crystal; space group; method; volume per atom [Å3/atom]
PdPt₃P₂Te₆; C2/m; r²SCAN+D3(BJ)-ATM; 23.0
In₂GaTe₃; I4/mmm; r²SCAN; 28.8
Ta₄W; I4/m; GAM; 17.8
AuSbTe; C2/c; r²SCAN; 28.4